{"formula": "Ta2V3Sn", "sg": "P63/mmc", "case": "neutral H interstitial, 36-atom cell", "xc": "HISS", "near-Fermi-level density of states (DOS, window half-width ≈ 0.4 eV) [states/eV per atom]": 0.722}